Calculated properties

- Sr₂NiPt₄Si₃ (P4̄m2): r2SCAN formation energy -0.85 eV per atom
- Fe6Co (I4/mmm): r2SCAN formation energy -0.08 eV per atom